Relaxed structures from a DFT study of La on Hf's site next to interstitial Cu in HfO2 (P21/c)

They can include metastable forms and reference structures, such as a clean host or a free molecule. Learned potentials proposed many of the starting structures, and made any amorphous part.

A periodic cell (CuHf47LaO96, charge +2), relaxed in HSE06:
145
Lattice="-4.2463 10.3485 -5.2284 4.2463 10.3485 5.2284 11.134 -5.1742 -5.2284" pbc="T T T"
Hf 7.717 7.644 -8.941
O 6.17 6.456 -7.923
O 6.641 3.934 -7.735
O 6.7 9.056 -7.731
O 8.546 1.731 -7.064
O 8.554 6.719 -7.105
O 3.34 6.914 -7.035
Hf 5.061 2.772 -6.762
Hf 0.011 7.942 -6.811
Hf 5.041 8.01 -6.761
Hf 7.349 0.22 -6.322
O 8.945 4.345 -6.315
Hf 2.208 5.372 -6.323
Hf 7.34 10.555 -6.309
Hf 6.974 5.423 -6.217
O 3.952 9.528 -6.051
O 9.066 -0.87 -6.039
O 3.936 4.306 -6.024
O 9.028 9.386 -6.018
O -1.139 9.474 -6.025
O 5.76 1.336 -5.36
O 0.679 11.668 -5.386
O 10.988 -3.836 -5.299
O 10.875 1.3 -5.338
O 0.64 6.502 -5.349
O 5.507 6.543 -5.323
O 5.764 11.674 -5.335
O 10.892 11.686 -5.332
O 1.23 8.962 -5.203
O 6.202 3.858 -5.09
O 6.229 9.029 -5.113
O 7.824 6.179 -4.57
O 8.04 0.826 -4.418
O 2.891 5.966 -4.384
O 2.913 11.179 -4.415
O 8.086 11.224 -4.446
Hf -0.163 10.136 -4.301
O -2.109 11.151 -4.28
Hf 9.768 -0.199 -4.147
Hf 4.612 4.951 -4.076
La 9.741 5.085 -4.098
Hf 9.787 10.117 -4.139
Hf 4.659 10.157 -4.131
Hf 9.783 15.295 -4.143
Hf 6.875 2.351 -3.685
Hf 12.022 2.377 -3.696
Hf 1.82 7.525 -3.711
Hf 12.096 7.59 -3.692
Hf 1.822 12.743 -3.707
Hf 6.883 12.719 -3.712
Hf 11.963 12.681 -3.71
Hf 6.832 7.626 -3.65
O 8.612 -1.717 -3.427
O 8.603 3.278 -3.417
O 3.474 3.425 -3.391
O 3.525 8.596 -3.442
O 8.61 8.637 -3.394
O -1.658 8.771 -3.422
O -1.65 13.789 -3.419
O 3.509 13.813 -3.422
O 8.602 13.803 -3.42
O 0.225 11.59 -2.78
O 5.306 1.245 -2.734
O 10.465 1.219 -2.717
O 5.314 6.431 -2.691
O 0.191 6.457 -2.726
Cu -2.162 10.328 -2.67
O 5.311 11.614 -2.725
O 10.443 11.622 -2.739
O 5.316 16.772 -2.736
O 5.815 -1.255 -2.554
O 10.6 6.582 -2.589
O 0.706 9.088 -2.604
O 0.704 3.936 -2.5
O 5.791 3.915 -2.493
O 5.776 9.118 -2.471
O 10.943 9.145 -2.519
O 0.689 14.277 -2.503
O 5.809 14.268 -2.494
O 11.015 3.851 -2.405
O 7.619 1.716 -1.782
O 12.802 1.663 -1.828
O 2.503 6.9 -1.806
O 7.681 6.852 -1.847
O 12.888 6.853 -1.818
O 2.527 12.083 -1.821
O 7.618 12.055 -1.816
O 2.528 17.242 -1.829
O 2.499 1.705 -1.727
Hf -0.862 2.808 -1.522
Hf 4.229 2.799 -1.527
Hf 9.37 2.783 -1.527
Hf -0.805 7.893 -1.536
Hf 4.228 7.971 -1.504
Hf 9.38 7.992 -1.515
Hf -0.809 13.207 -1.54
Hf 4.244 13.154 -1.519
Hf 6.495 0.209 -1.16
Hf 1.335 0.156 -1.097
Hf 1.355 5.384 -1.079
Hf 6.472 5.386 -1.087
Hf 11.621 5.4 -1.072
Hf 1.369 10.565 -1.11
Hf 6.44 10.567 -1.062
Hf 1.353 15.764 -1.08
O 3.059 4.308 -0.802
O 8.197 4.304 -0.83
O 13.343 4.297 -0.784
O 3.078 9.497 -0.819
O 8.156 9.482 -0.799
O 3.051 14.658 -0.791
O -0.102 11.809 -0.199
O 4.881 6.497 -0.101
O 10.018 6.503 -0.087
O 4.875 11.682 -0.096
O 0.298 8.936 -0.028
O 5.359 3.83 0.116
O 10.495 3.847 0.136
O 0.238 3.862 0.113
O 5.36 9.01 0.129
O 10.493 9.018 0.084
O 5.365 14.178 0.117
O 0.259 14.258 0.113
O 0.272 19.367 0.135
O 2.072 6.042 0.799
O 7.203 6.044 0.785
O 12.351 6.062 0.803
O 2.074 11.203 0.803
O 7.187 11.223 0.823
O 2.115 16.476 0.791
Hf 3.796 4.971 1.08
Hf 8.935 4.965 1.071
Hf 3.789 10.133 1.094
Hf 8.911 10.134 1.066
Hf 3.82 15.324 1.07
Hf 6.024 7.538 1.518
Hf 11.13 7.55 1.508
Hf 6 12.71 1.547
O 2.618 8.62 1.809
O 7.739 8.63 1.798
O 2.649 13.84 1.823
O 4.457 6.425 2.508
O 4.466 11.587 2.521
O 4.934 9.087 2.743
Hf 3.344 7.958 3.692

A periodic cell (CuHf47LaO96, charge +1, net moment 1 μB), relaxed in HSE06:
145
Lattice="-4.2463 10.3485 -5.2284 4.2463 10.3485 5.2284 11.134 -5.1742 -5.2284" pbc="T T T"
Hf 7.833 7.524 -8.946
O 6.359 6.297 -8.016
O 6.823 9.155 -7.884
O 6.702 3.85 -7.706
O 3.157 6.864 -7.133
O 8.527 1.696 -7.004
O 8.538 6.897 -7.027
Hf 5.114 2.798 -6.751
Hf -0.04 7.953 -6.776
La 5.114 7.843 -6.7
Hf 7.353 0.183 -6.314
Hf 7.416 5.343 -6.302
Hf 2.168 5.351 -6.325
Hf 7.349 10.56 -6.326
Hf 1.962 10.6 -6.162
O 9.127 -0.858 -6.084
O 3.821 9.694 -6.079
O 3.946 4.329 -6.04
O 9.102 4.278 -6.018
O -1.173 9.49 -6.028
O 9.058 9.477 -6.031
O 10.906 -3.855 -5.376
O 10.938 1.311 -5.383
O 5.76 11.71 -5.36
O 5.802 1.324 -5.311
O 0.642 6.512 -5.347
O 10.912 6.502 -5.324
O 0.519 11.745 -5.265
O 10.888 11.68 -5.328
O 5.921 6.355 -5.178
O 6.247 3.815 -5.123
O 1.087 9.034 -5.088
O 6.284 9.108 -5.017
O 2.985 6.078 -4.464
O 8.133 0.869 -4.363
O 8.194 6.084 -4.425
O -2.183 11.174 -4.421
O 2.869 11.254 -4.374
O 8.103 11.257 -4.449
Hf 10.04 -0.241 -4.296
Hf 9.828 15.285 -4.161
Hf 4.676 4.97 -4.134
Hf 9.836 4.961 -4.127
Hf -0.501 10.119 -4.086
Hf 9.798 10.14 -4.142
Hf 4.663 10.202 -4.135
Hf 6.855 2.441 -3.71
Hf 12.057 2.377 -3.699
Hf 6.933 7.541 -3.669
Hf 12.035 7.542 -3.705
Hf 1.789 7.552 -3.716
Hf 6.913 12.736 -3.712
Hf 12.008 12.703 -3.678
Hf 1.725 12.766 -3.648
O 8.542 -1.567 -3.542
O 3.516 8.646 -3.482
O 3.483 3.462 -3.424
O 8.605 3.468 -3.408
O -1.651 8.611 -3.396
O 8.636 8.65 -3.394
O -1.572 13.765 -3.445
O 3.467 13.812 -3.403
O 8.622 13.824 -3.408
O 10.432 1.255 -2.754
O 5.187 16.779 -2.786
O 5.294 1.283 -2.683
O 0.219 6.434 -2.749
O 5.32 6.439 -2.689
O 10.477 6.428 -2.709
O 0.185 11.589 -2.686
O 5.32 11.622 -2.742
O 10.453 11.576 -2.702
Cu 8.115 0.045 -2.631
O 0.699 3.931 -2.552
O 5.775 -1.217 -2.493
O 5.807 3.921 -2.511
O 10.944 3.917 -2.495
O 0.679 9.083 -2.497
O 5.799 9.108 -2.48
O 10.961 9.086 -2.488
O 0.677 14.282 -2.477
O 5.794 14.265 -2.52
O 2.492 1.736 -1.805
O 7.614 1.695 -1.813
O 12.767 1.715 -1.822
O 2.534 6.912 -1.848
O 7.654 6.882 -1.805
O 12.79 6.889 -1.824
O 2.49 12.092 -1.773
O 7.639 12.065 -1.824
O 2.478 17.26 -1.801
Hf -0.859 2.77 -1.582
Hf 4.197 2.829 -1.535
Hf 9.388 2.844 -1.527
Hf -0.874 7.956 -1.536
Hf 4.255 7.993 -1.537
Hf 9.365 7.986 -1.528
Hf -0.889 13.146 -1.505
Hf 4.218 13.15 -1.527
Hf 1.386 5.396 -1.158
Hf 1.341 0.202 -1.098
Hf 6.437 5.4 -1.075
Hf 11.61 5.404 -1.085
Hf 1.334 10.557 -1.079
Hf 6.461 10.566 -1.091
Hf 1.327 15.742 -1.072
O 8.15 4.278 -0.806
O 13.307 4.292 -0.812
O 3.086 4.354 -0.834
O 3.063 9.486 -0.824
O 8.174 9.478 -0.793
O 3.06 14.68 -0.817
O 4.867 6.528 -0.103
O 10.014 6.501 -0.121
O 4.888 11.676 -0.128
O 0.343 3.788 0.005
O 5.363 3.862 0.115
O 10.493 3.863 0.104
O 0.26 8.993 0.115
O 5.37 9.024 0.116
O 10.473 9.029 0.105
O 0.234 14.193 0.124
O 5.354 14.179 0.097
O 0.249 19.348 0.114
O 2.058 6.025 0.787
O 7.172 6.047 0.792
O 12.368 6.099 0.79
O 2.071 11.195 0.813
O 7.206 11.235 0.797
O 2.065 16.384 0.822
Hf 8.882 4.945 1.08
Hf 3.791 4.974 1.093
Hf 3.796 10.132 1.074
Hf 8.899 10.143 1.092
Hf 3.788 15.311 1.075
Hf 11.067 7.513 1.479
Hf 6.002 7.553 1.525
Hf 6.015 12.724 1.508
O 2.628 8.618 1.802
O 7.716 8.643 1.807
O 2.635 13.78 1.771
O 4.432 6.429 2.507
O 4.459 11.6 2.474
O 4.919 9.094 2.728
Hf 3.36 7.968 3.702

A periodic cell (CuHf47LaO96), relaxed in HSE06:
145
Lattice="-4.2463 10.3485 -5.2284 4.2463 10.3485 5.2284 11.134 -5.1742 -5.2284" pbc="T T T"
Hf 7.807 7.535 -8.942
O 6.351 6.288 -8.012
O 6.814 9.17 -7.854
O 6.702 3.847 -7.704
O 3.158 6.846 -7.156
O 8.523 1.725 -7.022
O 8.524 6.904 -7.02
Hf -0.015 7.968 -6.774
Hf 5.115 2.79 -6.743
La 5.093 7.879 -6.709
Hf 7.36 0.201 -6.334
Hf 7.401 5.343 -6.301
Hf 2.168 5.35 -6.323
Hf 7.34 10.566 -6.322
Hf 2.074 10.662 -6.157
O 9.137 -0.797 -6.128
O 3.943 4.319 -6.039
O 9.103 4.289 -6.027
O -1.177 9.491 -6.032
O 9.06 9.482 -6.029
O 3.841 9.694 -6.033
O 10.897 -3.854 -5.367
O 10.924 1.32 -5.362
O 5.786 1.309 -5.317
O 0.641 6.511 -5.344
O 10.909 6.505 -5.325
O 5.765 11.699 -5.344
O 10.897 11.679 -5.332
O 0.542 11.756 -5.261
O 5.907 6.361 -5.191
O 6.247 3.8 -5.11
O 1.101 9.04 -5.103
O 6.301 9.1 -5.005
O 2.989 6.084 -4.472
O 8.126 0.884 -4.415
O 8.182 6.077 -4.42
O -2.179 11.192 -4.422
O 8.107 11.254 -4.442
O 2.885 11.266 -4.329
Hf 9.95 -0.224 -4.227
Hf 9.829 15.269 -4.157
Hf 4.683 4.962 -4.134
Hf 9.83 4.956 -4.129
Hf -0.483 10.128 -4.109
Hf 9.8 10.138 -4.146
Hf 4.663 10.183 -4.137
O 8.673 -1.832 -3.727
Hf 6.877 2.399 -3.678
Hf 12.042 2.372 -3.697
Hf 6.927 7.54 -3.673
Hf 12.031 7.542 -3.701
Hf 1.787 7.554 -3.716
Hf 6.909 12.728 -3.709
Hf 12.019 12.711 -3.683
Hf 1.716 12.774 -3.64
O 3.51 8.639 -3.456
O 3.469 3.471 -3.418
O 8.611 3.462 -3.419
O -1.638 8.618 -3.409
O 8.638 8.645 -3.398
O -1.584 13.771 -3.437
O 3.464 13.815 -3.397
O 8.635 13.794 -3.41
Cu 7.654 -0.365 -2.935
O 5.184 16.769 -2.787
O 5.269 1.291 -2.688
O 10.444 1.274 -2.741
O 0.212 6.434 -2.743
O 5.317 6.442 -2.692
O 10.472 6.422 -2.719
O 0.183 11.592 -2.684
O 5.32 11.62 -2.729
O 10.459 11.577 -2.71
O 5.821 -1.205 -2.516
O 0.689 3.927 -2.535
O 5.793 3.934 -2.507
O 10.941 3.907 -2.506
O 0.684 9.088 -2.501
O 5.796 9.102 -2.472
O 10.957 9.085 -2.5
O 0.671 14.286 -2.474
O 5.798 14.258 -2.515
O 2.491 1.737 -1.801
O 12.779 1.707 -1.822
O 7.577 1.78 -1.767
O 2.521 6.903 -1.839
O 7.648 6.892 -1.802
O 12.766 6.902 -1.794
O 2.48 12.105 -1.754
O 7.639 12.058 -1.814
O 2.493 17.271 -1.787
Hf -0.882 2.789 -1.551
Hf 4.203 2.829 -1.531
Hf 9.349 2.803 -1.532
Hf -0.872 7.961 -1.536
Hf 4.244 7.986 -1.53
Hf 9.368 7.983 -1.534
Hf -0.9 13.147 -1.506
Hf 4.22 13.146 -1.523
Hf 1.338 0.21 -1.092
Hf 1.357 5.391 -1.129
Hf 6.44 5.401 -1.077
Hf 11.602 5.362 -1.106
Hf 1.331 10.558 -1.075
Hf 6.455 10.562 -1.087
Hf 1.336 15.745 -1.072
O 3.068 4.344 -0.82
O 8.162 4.311 -0.813
O 13.324 4.286 -0.832
O 3.064 9.492 -0.818
O 8.173 9.475 -0.794
O 3.066 14.682 -0.813
O 4.868 6.528 -0.101
O 10.011 6.48 -0.142
O 4.882 11.675 -0.118
O 0.305 3.809 0.037
O 10.484 3.839 0.1
O 5.362 3.872 0.12
O 0.262 8.999 0.11
O 5.37 9.023 0.124
O 10.482 9.007 0.092
O 0.239 14.191 0.121
O 5.351 14.177 0.106
O 0.255 19.349 0.114
O 2.063 6.033 0.792
O 7.173 6.049 0.799
O 12.319 5.965 0.789
O 2.061 11.185 0.83
O 7.198 11.229 0.803
O 2.065 16.376 0.828
Hf 8.882 4.938 1.075
Hf 3.785 4.975 1.092
Hf 3.794 10.131 1.085
Hf 8.907 10.15 1.082
Hf 3.787 15.305 1.086
Hf 11.102 7.443 1.429
Hf 6.015 7.556 1.531
Hf 6.009 12.721 1.522
O 2.632 8.61 1.798
O 7.736 8.646 1.816
O 2.637 13.767 1.772
O 4.45 6.43 2.506
O 4.45 11.601 2.488
O 4.926 9.096 2.73
Hf 3.366 7.961 3.695

A periodic cell (CuHf47LaO96, charge +2), relaxed in DD-r2SCAN (22% exact exchange):
145
Lattice="-4.2408 10.328 -5.2028 4.2408 10.328 5.2028 11.0645 -5.164 -5.2028" pbc="T T T"
Hf 7.658 7.63 -8.901
O 6.114 6.443 -7.88
O 6.597 3.931 -7.699
O 6.655 9.04 -7.695
O 8.491 6.706 -7.062
O 8.473 1.745 -7.009
O 3.286 6.929 -6.977
Hf -0.004 7.925 -6.777
Hf 5.021 2.765 -6.725
Hf 4.999 7.994 -6.726
Hf 7.296 0.216 -6.287
O 8.888 4.346 -6.281
Hf 2.18 5.36 -6.293
Hf 7.286 10.531 -6.276
Hf 6.918 5.41 -6.185
O 9.023 -0.845 -6.025
O 3.92 4.328 -6.016
O 8.978 9.381 -6.001
O -1.138 9.473 -6.011
O 3.938 9.541 -6.046
O 0.659 11.652 -5.356
O 10.913 -3.828 -5.269
O 5.714 1.336 -5.327
O 10.803 1.301 -5.303
O 0.619 6.495 -5.318
O 5.459 6.538 -5.292
O 5.717 11.655 -5.301
O 10.819 11.665 -5.299
O 1.216 8.946 -5.182
O 6.158 3.843 -5.067
O 6.19 9.01 -5.091
O 7.743 6.134 -4.518
O 7.968 0.793 -4.368
O 2.867 11.129 -4.37
O 8.021 11.181 -4.401
O 2.847 5.932 -4.34
Hf -0.171 10.12 -4.279
O -2.116 11.122 -4.257
Hf 9.712 -0.196 -4.122
Hf 4.579 4.948 -4.053
La 9.676 5.08 -4.065
Hf 4.626 10.142 -4.108
Hf 9.732 10.1 -4.117
Hf 9.728 15.269 -4.121
Hf 6.832 2.353 -3.667
Hf 11.953 2.377 -3.676
Hf 1.801 7.516 -3.694
Hf 12.027 7.58 -3.674
Hf 1.803 12.721 -3.691
Hf 6.84 12.7 -3.691
Hf 11.894 12.661 -3.688
Hf 6.786 7.618 -3.63
O 8.581 -1.739 -3.43
O 8.58 3.23 -3.427
O 3.467 3.397 -3.396
O 3.517 8.557 -3.446
O 8.578 8.592 -3.398
O -1.658 8.757 -3.405
O -1.637 13.747 -3.418
O 3.503 13.759 -3.431
O 8.57 13.754 -3.421
O 0.208 11.565 -2.762
O 5.269 1.242 -2.716
O 10.404 1.213 -2.694
O 0.177 6.446 -2.708
O 5.273 6.419 -2.67
Cu -2.158 10.309 -2.653
O 5.273 11.59 -2.705
O 10.381 11.599 -2.717
O 5.279 16.736 -2.718
O 10.542 6.573 -2.566
O 0.701 9.073 -2.593
O 5.787 -1.247 -2.546
O 0.704 3.934 -2.493
O 5.766 3.913 -2.486
O 5.746 9.105 -2.462
O 10.893 9.131 -2.51
O 5.781 14.243 -2.486
O 0.688 14.251 -2.496
O 10.967 3.844 -2.393
O 12.726 1.677 -1.799
O 2.471 6.913 -1.779
O 7.62 6.868 -1.812
O 12.81 6.862 -1.787
O 2.495 12.083 -1.795
O 7.56 12.06 -1.783
O 2.499 17.232 -1.803
O 2.471 1.724 -1.703
O 7.554 1.752 -1.743
Hf -0.856 2.802 -1.513
Hf 4.209 2.793 -1.519
Hf 9.325 2.773 -1.516
Hf -0.807 7.88 -1.52
Hf 4.204 7.955 -1.495
Hf 9.331 7.975 -1.504
Hf 4.222 13.127 -1.512
Hf -0.805 13.178 -1.535
Hf 6.462 0.21 -1.156
Hf 1.328 0.157 -1.092
Hf 1.345 5.375 -1.074
Hf 6.437 5.374 -1.081
Hf 11.564 5.387 -1.064
Hf 1.359 10.543 -1.103
Hf 6.405 10.545 -1.056
Hf 1.344 15.732 -1.076
O 8.179 4.328 -0.856
O 3.061 4.325 -0.819
O 13.294 4.31 -0.797
O 3.078 9.503 -0.833
O 8.133 9.492 -0.817
O 3.052 14.653 -0.807
O -0.105 11.791 -0.193
O 4.853 6.491 -0.094
O 9.965 6.495 -0.081
O 4.845 11.665 -0.09
O 0.307 8.92 -0.027
O 5.342 3.825 0.11
O 10.453 3.838 0.132
O 0.247 3.854 0.108
O 5.342 8.993 0.124
O 10.449 8.998 0.08
O 0.269 14.231 0.109
O 5.348 14.151 0.111
O 0.281 19.327 0.131
O 2.054 6.012 0.812
O 7.156 6.008 0.803
O 12.278 6.026 0.822
O 2.053 11.162 0.819
O 7.14 11.179 0.84
O 2.101 16.433 0.802
Hf 3.784 4.967 1.075
Hf 8.899 4.96 1.065
Hf 3.776 10.119 1.091
Hf 8.875 10.12 1.062
Hf 3.809 15.299 1.066
Hf 6 7.528 1.511
Hf 11.081 7.54 1.501
Hf 5.976 12.691 1.537
O 2.628 8.584 1.784
O 7.725 8.591 1.768
O 2.659 13.795 1.796
O 4.44 6.41 2.502
O 4.448 11.565 2.514
O 4.927 9.072 2.724
Hf 3.344 7.941 3.676

A periodic cell (CuHf47LaO96, charge +1, net moment 1 μB), relaxed in DD-r2SCAN (22% exact exchange):
145
Lattice="-4.2408 10.328 -5.2028 4.2408 10.328 5.2028 11.0645 -5.164 -5.2028" pbc="T T T"
Hf 7.767 7.511 -8.901
O 6.301 6.279 -7.971
O 6.77 9.139 -7.846
O 6.653 3.844 -7.672
O 3.075 6.9 -7.059
O 8.452 1.713 -6.955
O 8.457 6.907 -6.971
Hf 5.069 2.791 -6.716
La 5.061 7.819 -6.658
Hf -0.058 7.933 -6.738
Hf 7.298 0.184 -6.283
Hf 2.135 5.338 -6.293
Hf 7.359 5.329 -6.27
Hf 7.292 10.534 -6.292
O 9.076 -0.839 -6.07
O 3.792 9.691 -6.051
Hf 1.932 10.576 -6.13
O 9.057 4.293 -6.009
O 3.929 4.356 -6.035
O -1.168 9.497 -6.019
O 9.011 9.48 -6.018
O 10.866 1.313 -5.352
O 10.83 -3.844 -5.342
O 5.749 1.324 -5.278
O 0.613 6.498 -5.312
O 10.836 6.492 -5.291
O 5.708 11.688 -5.325
O 10.812 11.66 -5.295
O 0.496 11.722 -5.233
O 6.207 3.806 -5.102
O 5.875 6.341 -5.141
O 1.068 9.01 -5.066
O 6.246 9.089 -4.994
O 2.937 6.037 -4.415
O 8.13 6.053 -4.382
O -2.202 11.129 -4.378
O 8.036 11.215 -4.405
Hf 9.98 -0.239 -4.275
O 8.073 0.858 -4.338
O 2.825 11.209 -4.328
Hf 4.641 4.962 -4.108
Hf 9.779 4.955 -4.104
Hf -0.51 10.101 -4.062
Hf 9.739 10.124 -4.118
Hf 4.626 10.182 -4.11
Hf 9.77 15.257 -4.138
Hf 6.811 2.437 -3.693
Hf 11.984 2.373 -3.68
Hf 1.766 7.539 -3.696
Hf 11.963 7.531 -3.685
Hf 6.864 12.713 -3.691
Hf 11.938 12.681 -3.661
Hf 6.888 7.529 -3.647
Hf 1.702 12.742 -3.627
O 8.489 -1.565 -3.528
O 3.504 8.604 -3.482
O 3.474 3.427 -3.428
O 8.565 3.444 -3.406
O -1.636 8.57 -3.4
O 8.598 8.613 -3.392
O -1.561 13.716 -3.446
O 3.453 13.76 -3.401
O 8.583 13.775 -3.408
O 5.143 16.739 -2.766
O 10.363 1.248 -2.736
O 5.254 1.281 -2.663
O 0.203 6.418 -2.729
O 5.278 6.422 -2.667
O 10.412 6.413 -2.688
O 0.168 11.563 -2.666
O 5.278 11.596 -2.719
O 10.386 11.553 -2.681
Cu 8.07 0.047 -2.616
O 5.742 -1.206 -2.484
O 0.694 3.925 -2.542
O 5.777 3.914 -2.5
O 10.889 3.91 -2.484
O 0.674 9.067 -2.488
O 5.768 9.09 -2.47
O 10.905 9.07 -2.479
O 5.764 14.239 -2.511
O 0.669 14.257 -2.467
O 7.567 1.695 -1.797
O 12.681 1.733 -1.793
O 2.456 1.757 -1.772
O 2.497 6.923 -1.816
O 7.596 6.888 -1.774
O 12.706 6.898 -1.792
O 7.579 12.066 -1.789
O 2.444 17.25 -1.768
O 2.453 12.091 -1.74
Hf -0.859 2.761 -1.572
Hf 4.172 2.819 -1.524
Hf 9.338 2.833 -1.519
Hf -0.873 7.937 -1.527
Hf 4.23 7.973 -1.525
Hf 9.316 7.967 -1.517
Hf -0.89 13.117 -1.495
Hf 4.192 13.12 -1.516
Hf 1.375 5.383 -1.152
Hf 1.329 0.199 -1.092
Hf 6.399 5.385 -1.067
Hf 11.546 5.391 -1.075
Hf 1.322 10.532 -1.071
Hf 6.422 10.541 -1.084
Hf 1.315 15.708 -1.065
O 3.087 4.371 -0.851
O 8.118 4.284 -0.816
O 13.253 4.305 -0.823
O 3.06 9.491 -0.838
O 8.145 9.482 -0.807
O 3.057 14.673 -0.83
O 4.836 6.516 -0.094
O 9.956 6.49 -0.112
O 4.855 11.655 -0.118
O 0.346 3.779 0.002
O 5.341 3.85 0.112
O 10.448 3.854 0.101
O 0.266 8.973 0.112
O 5.349 9.003 0.112
O 10.426 9.01 0.103
O 5.333 14.148 0.094
O 0.238 14.163 0.12
O 0.254 19.309 0.109
O 2.033 5.988 0.805
O 7.122 6.011 0.81
O 12.295 6.071 0.816
O 2.045 11.148 0.833
O 7.152 11.187 0.817
O 2.04 16.326 0.839
Hf 8.841 4.936 1.076
Hf 3.776 4.967 1.091
Hf 3.781 10.115 1.072
Hf 8.858 10.128 1.089
Hf 3.773 15.283 1.073
Hf 5.975 7.541 1.52
Hf 11.011 7.507 1.478
Hf 5.986 12.701 1.502
O 2.643 13.729 1.744
O 2.635 8.577 1.775
O 7.7 8.602 1.781
O 4.411 6.414 2.503
O 4.438 11.573 2.47
O 4.907 9.078 2.712
Hf 3.354 7.949 3.687

A periodic cell (CuHf47LaO96), relaxed in DD-r2SCAN (22% exact exchange):
145
Lattice="-4.2408 10.328 -5.2028 4.2408 10.328 5.2028 11.0645 -5.164 -5.2028" pbc="T T T"
Hf 7.744 7.522 -8.902
O 6.296 6.269 -7.972
O 6.763 9.154 -7.821
O 6.655 3.841 -7.674
O 3.079 6.884 -7.089
O 8.447 1.744 -6.968
O 8.445 6.914 -6.967
Hf 5.075 2.782 -6.712
Hf -0.029 7.948 -6.742
La 5.047 7.851 -6.673
Hf 7.306 0.198 -6.304
Hf 2.137 5.337 -6.297
Hf 7.348 5.327 -6.272
Hf 7.284 10.541 -6.293
O 9.093 -0.773 -6.12
Hf 2.039 10.641 -6.136
O 3.929 4.346 -6.041
O 9.063 4.306 -6.022
O -1.171 9.495 -6.026
O 9.016 9.486 -6.021
O 3.82 9.705 -6.033
O 10.824 -3.844 -5.336
O 5.738 1.31 -5.287
O 10.852 1.321 -5.333
O 0.614 6.498 -5.314
O 10.835 6.495 -5.296
O 5.715 11.678 -5.313
O 10.824 11.659 -5.302
O 5.864 6.347 -5.159
O 0.518 11.734 -5.234
O 6.211 3.79 -5.092
O 1.087 9.017 -5.086
O 6.263 9.082 -4.988
O 8.058 0.853 -4.373
O 2.944 6.044 -4.43
O 8.119 6.041 -4.378
O -2.195 11.147 -4.383
O 8.04 11.209 -4.401
O 2.838 11.212 -4.289
Hf 9.892 -0.221 -4.209
Hf 9.776 4.949 -4.11
Hf 4.65 4.954 -4.114
Hf -0.49 10.109 -4.09
Hf 9.744 10.122 -4.126
Hf 4.628 10.167 -4.118
Hf 9.771 15.241 -4.139
O 8.628 -1.845 -3.734
Hf 6.836 2.395 -3.662
Hf 11.973 2.37 -3.681
Hf 1.766 7.542 -3.702
Hf 6.884 7.529 -3.656
Hf 11.962 7.531 -3.685
Hf 6.864 12.706 -3.692
Hf 11.95 12.688 -3.668
Hf 1.697 12.75 -3.627
O 3.502 8.595 -3.469
O 3.461 3.436 -3.427
O 8.579 3.429 -3.427
O -1.622 8.576 -3.416
O 8.603 8.606 -3.402
O -1.572 13.722 -3.442
O 8.601 13.741 -3.416
O 3.454 13.76 -3.405
Cu 7.648 -0.386 -2.884
O 5.141 16.726 -2.771
O 5.233 1.284 -2.673
O 10.38 1.269 -2.725
O 0.198 6.418 -2.726
O 5.277 6.426 -2.676
O 10.409 6.409 -2.701
O 0.168 11.566 -2.669
O 5.28 11.593 -2.712
O 10.394 11.553 -2.692
O 5.788 -1.2 -2.514
O 0.686 3.922 -2.529
O 5.763 3.928 -2.502
O 10.889 3.903 -2.5
O 0.681 9.072 -2.497
O 5.767 9.086 -2.468
O 10.904 9.07 -2.494
O 5.769 14.23 -2.51
O 0.667 14.26 -2.47
O 12.697 1.726 -1.795
O 2.458 1.757 -1.774
O 2.488 6.914 -1.813
O 7.589 6.903 -1.774
O 12.683 6.912 -1.764
O 7.58 12.061 -1.784
O 2.462 17.257 -1.761
O 7.516 1.811 -1.735
O 2.447 12.104 -1.727
Hf -0.881 2.78 -1.543
Hf 4.18 2.82 -1.525
Hf 9.3 2.795 -1.526
Hf -0.87 7.941 -1.53
Hf 4.221 7.967 -1.525
Hf 9.321 7.964 -1.528
Hf -0.898 13.118 -1.5
Hf 4.196 13.117 -1.517
Hf 1.329 0.206 -1.089
Hf 11.541 5.35 -1.1
Hf 1.347 5.378 -1.127
Hf 6.405 5.387 -1.075
Hf 1.321 10.534 -1.074
Hf 6.419 10.538 -1.084
Hf 1.326 15.71 -1.069
O 8.14 4.33 -0.834
O 13.273 4.302 -0.849
O 3.07 4.359 -0.84
O 3.063 9.497 -0.838
O 8.147 9.48 -0.813
O 3.064 14.674 -0.83
O 4.838 6.517 -0.097
O 9.955 6.471 -0.138
O 4.851 11.655 -0.114
O 0.311 3.8 0.03
O 10.44 3.829 0.092
O 5.343 3.861 0.112
O 0.271 8.978 0.101
O 5.351 9.002 0.115
O 10.437 8.99 0.086
O 5.333 14.147 0.098
O 0.246 14.161 0.114
O 0.261 19.309 0.106
O 12.243 5.931 0.813
O 2.041 5.998 0.805
O 7.123 6.012 0.812
O 2.038 11.14 0.844
O 7.147 11.182 0.819
O 2.042 16.318 0.843
Hf 8.844 4.93 1.066
Hf 3.773 4.968 1.085
Hf 3.781 10.114 1.078
Hf 8.867 10.132 1.075
Hf 3.774 15.277 1.08
Hf 11.048 7.437 1.422
Hf 5.989 7.543 1.521
Hf 5.982 12.699 1.512
O 2.646 13.716 1.743
O 2.642 8.57 1.767
O 7.719 8.604 1.784
O 4.43 6.414 2.498
O 4.429 11.574 2.48
O 4.917 9.08 2.709
Hf 3.363 7.943 3.675
